Relaxed structures from a DFT study of these cases:
- MoO2Cl2 adsorbed on a full inhibitor layer of aniline (bound by aniline → C6H6N* + ½ H2; 4.0 per nm²) on Ru(0001), with a quarter layer of O in hcp hollows (2×2)
- the reaction MoO2Cl2 → MoO2Cl* + Cl* at a full inhibitor layer of aniline (bound by aniline → C6H6N* + ½ H2; 4.0 per nm²) on Ru(0001), with a quarter layer of O in hcp hollows (2×2)
- the reaction [C6H6N]* + MoO2Cl2 → Cl* + [C6H6N]MoO2Cl* at a full inhibitor layer of aniline (bound by aniline → C6H6N* + ½ H2; 4.0 per nm²) on Ru(0001), with a quarter layer of O in hcp hollows (2×2)
- MoO2Cl2 adsorbed on a full inhibitor layer of aniline (bound by aniline → C6H6N* + ½ H2; 4.0 per nm²), less one molecule per cell, on Ru(0001), with a quarter layer of O in hcp hollows (2×2)
- the reaction MoO2Cl2 → MoO2Cl* + Cl* at a full inhibitor layer of aniline (bound by aniline → C6H6N* + ½ H2; 4.0 per nm²), less one molecule per cell, on Ru(0001), with a quarter layer of O in hcp hollows (2×2)

They can include metastable forms and reference structures, such as a clean host or a free molecule. Learned potentials proposed many of the starting structures, and made any amorphous part.

A slab (C36Cl2H36MoN6O9Ru112), relaxed in r2SCAN+rVV10 with the first 56 atoms held:
202
Lattice="14.2712 0 0 -7.1356 12.3592 0 0 0 25" pbc="T T F"
Ru 4.077 0.589 6
Ru 11.213 0.589 6
Ru -0.51 1.471 6
Ru 6.626 1.471 6
Ru 2.039 2.354 6
Ru 9.174 2.354 6
Ru 4.587 3.237 6
Ru 11.723 3.237 6
Ru 0 4.12 6
Ru 7.136 4.12 6
Ru 2.548 5.003 6
Ru 9.684 5.003 6
Ru -2.039 5.885 6
Ru 5.097 5.885 6
Ru 0.51 6.768 6
Ru 7.645 6.768 6
Ru -4.078 7.651 6
Ru 3.058 7.651 6
Ru -1.529 8.534 6
Ru 5.607 8.534 6
Ru 1.019 9.417 6
Ru 8.155 9.417 6
Ru -3.568 10.299 6
Ru 3.568 10.299 6
Ru -1.019 11.182 6
Ru 6.116 11.182 6
Ru -5.606 12.065 6
Ru 1.529 12.065 6
Ru 5.606 0.294 8.126
Ru 12.742 0.294 8.126
Ru 1.019 1.177 8.126
Ru 8.155 1.177 8.126
Ru 3.568 2.06 8.126
Ru 10.703 2.06 8.126
Ru -1.019 2.943 8.126
Ru 6.116 2.943 8.126
Ru 1.529 3.826 8.126
Ru 8.665 3.826 8.126
Ru 4.078 4.708 8.126
Ru 11.213 4.708 8.126
Ru -0.51 5.591 8.126
Ru 6.626 5.591 8.126
Ru 2.039 6.474 8.126
Ru 9.174 6.474 8.126
Ru -2.549 7.357 8.126
Ru 4.587 7.357 8.126
Ru 0 8.239 8.126
Ru 7.136 8.239 8.126
Ru -4.587 9.122 8.126
Ru 2.548 9.122 8.126
Ru -2.039 10.005 8.126
Ru 5.097 10.005 8.126
Ru 0.51 10.888 8.126
Ru 7.645 10.888 8.126
Ru -4.077 11.771 8.126
Ru 3.058 11.771 8.126
Ru 4.09 0.586 10.248
Ru 11.207 0.612 10.234
Ru -0.509 1.508 10.244
Ru 9.18 2.344 10.249
Ru 0.01 4.121 10.239
Ru 9.657 5.005 10.246
Ru -2.038 5.903 10.249
Ru 5.102 5.877 10.214
Ru 0.505 6.785 10.249
Ru -4.074 7.641 10.231
Ru 3.579 10.267 10.233
Ru 6.126 11.175 10.227
Ru 1.516 12.069 10.241
Ru 6.627 1.458 10.266
Ru 2.062 2.383 10.28
Ru 4.573 3.224 10.267
Ru 11.732 3.195 10.257
Ru 7.147 4.144 10.263
Ru 2.539 4.982 10.264
Ru 7.65 6.742 10.262
Ru 3.066 7.666 10.261
Ru -1.518 8.499 10.277
Ru 5.588 8.551 10.262
Ru 1.028 9.401 10.253
Ru 8.172 9.443 10.268
Ru -3.587 10.273 10.25
Ru -1.006 11.192 10.271
Ru -5.614 12.036 10.252
Ru 12.754 0.294 12.249
Ru 1.011 1.153 12.294
Ru 8.166 1.151 12.313
Ru 6.13 2.973 12.345
Ru 8.639 3.899 12.32
Ru 4.069 4.717 12.285
Ru 11.213 4.703 12.288
Ru -0.503 5.589 12.264
Ru 9.116 6.416 12.332
Ru 2.056 6.489 12.336
Ru 4.581 7.395 12.312
Ru 7.127 8.226 12.303
Ru -2.041 10.007 12.3
Ru -4.084 11.753 12.259
Ru 3.075 11.761 12.287
Ru 5.691 0.285 12.368
Ru 10.814 2.027 12.442
Ru 3.534 2.141 12.406
Ru -1.089 2.878 12.396
Ru 6.723 5.589 12.354
Ru -2.451 7.327 12.407
Ru -0.07 8.145 12.392
Ru 2.633 9.116 12.4
Ru -4.625 9.207 12.38
Ru 5.063 9.977 12.405
Ru 0.499 10.933 12.352
Ru 7.748 10.868 12.437
Ru 1.635 3.795 12.457
O 4.07 0.538 13.505
O -0.018 4.163 13.534
O 5.108 5.909 13.538
O -4.117 7.597 13.498
O 0.999 9.374 13.516
O 6.132 11.251 13.558
N 3.553 10.41 13.69
O 9.204 2.457 13.772
H 10.466 4.594 13.994
H -2.872 9.719 14.042
H 0.291 1.712 14.067
N 12.066 2.325 14.134
N -1.227 7.581 14.131
H 6.525 8.626 14.079
N -5.468 10.143 14.127
N 2.647 2.988 14.153
Cl 0.029 12.339 14.344
H 12.352 1.462 14.592
H 3.257 3.645 14.635
H -1.013 6.693 14.583
N 2.009 6.8 14.613
H 2.665 7.579 14.648
H -4.892 10.851 14.582
H 1.089 7.224 14.697
C 1.014 1.308 14.812
Cl 5.736 3.057 14.832
C 11.29 4.547 14.773
C 7.345 8.316 14.793
C -2.081 9.746 14.833
C 2.181 2.034 15.069
C 11.89 3.32 15.099
C -1.361 8.578 15.106
C 8.374 9.22 15.085
C 3.627 10.472 15.077
H 9.928 0.088 15.187
Mo 8.03 2.93 15.184
H 4.526 8.539 15.27
H 6.299 6.551 15.395
H -3.588 6.482 15.46
H -2.708 11.675 15.526
H 6.783 12.149 15.483
C 0.558 0.335 15.706
O 8.436 4.475 15.738
C -3.069 5.567 15.721
C 2.257 5.928 15.719
C 7.059 7.272 15.67
H 0.243 5.162 15.828
H 4.335 6.426 15.794
C 4.154 9.402 15.812
C -2.143 10.78 15.764
C 3.199 11.619 15.757
C 2.906 1.734 16.229
C 1.226 5.182 16.285
C 3.536 5.873 16.265
C -0.72 8.46 16.345
C -5.222 9.104 16.305
H 3.823 2.268 16.436
C 12.361 3.127 16.404
O 8.323 1.841 16.46
H -4.421 9.796 16.536
H -0.168 7.555 16.583
H 12.816 2.178 16.668
C 1.273 0.064 16.861
C 7.751 7.148 16.865
C -2.566 5.376 17
C -1.484 10.664 16.979
C 2.452 0.768 17.111
C 3.289 11.684 17.14
C 8.729 8.085 17.187
C 4.247 9.474 17.192
C -2.016 4.142 17.342
C -0.78 9.497 17.265
C 1.474 4.436 17.43
C 3.774 5.122 17.409
H 7.544 6.319 17.528
H 10.071 0.217 17.644
H -6.217 11.671 17.554
H -2.645 6.168 17.735
H 4.669 8.64 17.741
H -1.508 11.478 17.692
H 4.774 5.097 17.829
H 0.673 3.85 17.86
C 3.811 10.615 17.863
H 3.028 0.557 18.006
C 2.739 4.416 18.007
H 9.27 8.005 18.124
H -0.259 9.395 18.21
H -1.666 3.97 18.354
H 2.92 3.829 18.899
H 3.881 10.67 18.943

A slab (C36Cl2H36MoN6O9Ru112), relaxed in r2SCAN+rVV10 with the first 56 atoms held:
202
Lattice="14.2712 0 0 -7.1356 12.3592 0 0 0 25" pbc="T T F"
Ru 4.077 0.589 6
Ru 11.213 0.589 6
Ru -0.51 1.471 6
Ru 6.626 1.471 6
Ru 2.039 2.354 6
Ru 9.174 2.354 6
Ru 4.587 3.237 6
Ru 11.723 3.237 6
Ru 0 4.12 6
Ru 7.136 4.12 6
Ru 2.548 5.003 6
Ru 9.684 5.003 6
Ru -2.039 5.885 6
Ru 5.097 5.885 6
Ru 0.51 6.768 6
Ru 7.645 6.768 6
Ru -4.078 7.651 6
Ru 3.058 7.651 6
Ru -1.529 8.534 6
Ru 5.607 8.534 6
Ru 1.019 9.417 6
Ru 8.155 9.417 6
Ru -3.568 10.299 6
Ru 3.568 10.299 6
Ru -1.019 11.182 6
Ru 6.116 11.182 6
Ru -5.606 12.065 6
Ru 1.529 12.065 6
Ru 5.606 0.294 8.126
Ru 12.742 0.294 8.126
Ru 1.019 1.177 8.126
Ru 8.155 1.177 8.126
Ru 3.568 2.06 8.126
Ru 10.703 2.06 8.126
Ru -1.019 2.943 8.126
Ru 6.116 2.943 8.126
Ru 1.529 3.826 8.126
Ru 8.665 3.826 8.126
Ru 4.078 4.708 8.126
Ru 11.213 4.708 8.126
Ru -0.51 5.591 8.126
Ru 6.626 5.591 8.126
Ru 2.039 6.474 8.126
Ru 9.174 6.474 8.126
Ru -2.549 7.357 8.126
Ru 4.587 7.357 8.126
Ru 0 8.239 8.126
Ru 7.136 8.239 8.126
Ru -4.587 9.122 8.126
Ru 2.548 9.122 8.126
Ru -2.039 10.005 8.126
Ru 5.097 10.005 8.126
Ru 0.51 10.888 8.126
Ru 7.645 10.888 8.126
Ru -4.077 11.771 8.126
Ru 3.058 11.771 8.126
Ru 4.09 0.584 10.238
Ru 11.204 0.615 10.242
Ru -0.512 1.509 10.249
Ru 9.182 2.343 10.242
Ru 0.009 4.12 10.241
Ru 9.665 5.014 10.229
Ru 5.105 5.878 10.226
Ru 0.503 6.783 10.249
Ru -4.079 7.646 10.231
Ru -3.589 10.272 10.249
Ru 3.578 10.266 10.233
Ru 6.123 11.18 10.229
Ru 1.511 12.064 10.244
Ru 6.63 1.457 10.271
Ru 2.057 2.382 10.28
Ru 4.575 3.227 10.254
Ru 11.728 3.194 10.264
Ru 7.154 4.146 10.26
Ru 2.539 4.982 10.264
Ru -2.038 5.902 10.251
Ru 7.647 6.746 10.257
Ru 3.067 7.664 10.26
Ru -1.522 8.497 10.277
Ru 5.587 8.553 10.266
Ru 1.026 9.397 10.252
Ru 8.168 9.447 10.272
Ru -1.006 11.186 10.265
Ru -5.618 12.041 10.254
Ru 12.75 0.299 12.257
Ru 8.142 1.12 12.342
Ru 1.009 1.162 12.301
Ru 8.633 3.924 12.333
Ru 4.073 4.718 12.283
Ru 11.197 4.706 12.288
Ru -0.503 5.583 12.264
Ru 9.114 6.431 12.318
Ru 2.052 6.486 12.334
Ru 4.573 7.398 12.318
Ru 7.116 8.237 12.303
Ru -2.043 10.001 12.302
Ru -4.085 11.759 12.252
Ru 3.076 11.751 12.288
Ru 5.683 0.273 12.358
Ru 10.811 2.022 12.444
Ru 3.54 2.144 12.378
Ru -1.098 2.88 12.411
Ru 6.102 2.957 12.361
Ru 6.706 5.618 12.366
Ru -2.459 7.322 12.409
Ru -0.075 8.136 12.391
Ru 2.63 9.112 12.399
Ru -4.631 9.21 12.383
Ru 5.061 9.981 12.411
Ru 0.492 10.928 12.352
Ru 7.75 10.88 12.442
Ru 1.644 3.798 12.458
O 4.07 0.548 13.491
O -0.013 4.165 13.541
O 5.095 5.911 13.546
O -4.123 7.604 13.505
O 0.995 9.361 13.514
O 9.125 2.41 13.609
O 6.135 11.261 13.569
N 3.543 10.399 13.693
H 10.385 4.537 13.982
H -2.864 9.715 14.036
H 0.342 1.8 14.141
N 12.037 2.334 14.146
N 2.736 3.011 14.121
N -1.245 7.558 14.134
H 6.518 8.765 14.126
N -5.435 10.174 14.119
Cl 0.06 12.348 14.305
O 5.911 2.939 14.437
H -4.835 10.878 14.549
H 12.334 1.475 14.603
H 3.433 3.604 14.571
H -1.056 6.666 14.59
N 1.943 6.736 14.608
Mo 7.621 3.446 14.671
H 1.006 7.123 14.685
H 2.567 7.538 14.686
C 11.168 4.518 14.798
C -2.053 9.747 14.81
C 1.081 1.38 14.853
C 7.272 8.488 14.903
C 2.293 2.053 15.042
C 11.832 3.322 15.114
C -1.362 8.565 15.1
C 8.383 9.307 15.12
C 3.567 10.426 15.082
H 10.003 0.098 15.218
H 4.325 8.433 15.253
O 7.652 4.985 15.362
H 10.468 6.422 15.487
H -2.627 11.701 15.476
H 4.305 6.164 15.625
H 6.854 12.246 15.588
C 11.022 5.528 15.749
C 2.195 5.838 15.694
H 6.054 6.909 15.652
C -2.083 10.797 15.724
C 0.657 0.405 15.758
C 3.978 9.3 15.807
C 3.188 11.582 15.777
H 0.144 5.208 15.919
C 6.893 7.556 15.858
C 3.105 1.693 16.124
H 4.077 2.163 16.228
C 3.497 5.689 16.163
C 1.152 5.158 16.316
C -0.724 8.448 16.34
C -5.187 9.191 16.324
C 12.322 3.152 16.413
Cl 8.388 2.226 16.524
H -4.317 9.814 16.495
H -0.196 7.533 16.593
H 12.832 2.229 16.671
C 1.441 0.095 16.858
C -1.417 10.685 16.936
C 2.67 0.738 17.026
C -2.737 5.355 17.027
C 7.595 7.436 17.047
C 3.99 9.317 17.191
C -0.749 9.502 17.242
C 3.205 11.594 17.164
C 3.75 4.918 17.288
C 8.685 8.268 17.279
C -2.112 4.154 17.357
C 1.414 4.39 17.444
H 4.771 4.81 17.639
H -1.412 11.514 17.633
H -6.027 11.707 17.567
H 10.035 0.135 17.683
H 4.316 8.436 17.732
H -2.861 6.134 17.769
H 7.308 6.687 17.774
H 3.302 0.477 17.869
H 0.6 3.859 17.92
C 2.704 4.283 17.947
C 3.599 10.465 17.877
H 9.244 8.188 18.205
H -0.227 9.402 18.186
H -1.749 3.997 18.367
H 2.897 3.679 18.825
H 3.609 10.48 18.96
